{"compound": "TaNb3O8", "space_group": "No. 65", "method": "DFT-r2SCAN", "remark": "doubtful: this method may have relaxed the cell to another structure than the given one", "D(E) averaged from about 0.4 eV below to about 0.4 eV above E_F [states/eV per atom]": 0.326}
{"compound": "ScNbFe4", "space_group": "No. 187", "system": "at 5 GPa", "method": "revPBE", "D(E) averaged from about 0.4 eV below to about 0.4 eV above E_F [states/eV per atom]": 1.018, "spin polarisation in the vicinity of the Fermi level [%]": -3.24, "maximum spin magnetic moment on a single atom [μB]": 1.736}
{"compound": "Ta8C5", "space_group": "R-3m", "method": "DFT-r2SCAN", "D(E) averaged from about 0.4 eV below to about 0.4 eV above E_F [states/eV per atom]": 0.420}
{"compound": "HfCoNiSi2", "space_group": "Cmme", "method": "DFT-r2SCAN", "D(E) averaged from about 0.4 eV below to about 0.4 eV above E_F [states/eV per atom]": 0.531}
{"compound": "Nb3WO8", "space_group": "No. 65", "method": "DFT (LDA)", "D(E) averaged from about 0.4 eV below to about 0.4 eV above E_F [states/eV per atom]": 0.467}
{"compound": "Pd2Ni6Ge7Si", "space_group": "Pm", "system": "+1% biaxial strain in the (001) plane", "method": "DFT-PBEsol", "D(E) averaged from about 0.4 eV below to about 0.4 eV above E_F [states/eV per atom]": 0.299, "strain energy [meV atom⁻¹]": 1.906, "mean biaxial stress (tension positive) [GPa]": 2.300}
{"compound": "Fe3NiB2", "space_group": "Cmcm", "system": "-2% biaxial strain in the (001) plane", "method": "DFT-r2SCAN", "D(E) averaged from about 0.4 eV below to about 0.4 eV above E_F [states/eV per atom]": 0.488, "spin polarisation in the vicinity of the Fermi level [%]": -36.14, "maximum spin magnetic moment on a single atom [μB]": 2.493, "strain energy [meV atom⁻¹]": 10.27, "mean biaxial stress (tension positive) [GPa]": -9.599}
{"compound": "Co4GeSi", "space_group": "No. 26", "system": "no spin", "method": "DFT-r2SCAN", "D(E) averaged from about 0.4 eV below to about 0.4 eV above E_F [states/eV per atom]": 0.931}
{"compound": "Re2S3Se", "space_group": "No. 164", "method": "r²SCAN+D3(BJ)", "D(E) averaged from about 0.4 eV below to about 0.4 eV above E_F [states/eV per atom]": 0.809}
{"compound": "WV3SeTe7", "space_group": "No. 6", "system": "+1% biaxial strain in the (001) plane", "method": "DFT-r2SCAN", "D(E) averaged from about 0.4 eV below to about 0.4 eV above E_F [states/eV per atom]": 0.634}
{"compound": "lanthanum ditelluride (LaTe2)", "space_group": "No. 194", "method": "DFT (LDA)", "remark": "doubtful", "D(E) averaged from about 0.4 eV below to about 0.4 eV above E_F [states/eV per atom]": 0.588}
{"compound": "CuInSiO4", "space_group": "I212121", "method": "DFT-r2SCAN", "D(E) averaged from about 0.4 eV below to about 0.4 eV above E_F [states/eV per atom]": 0.468}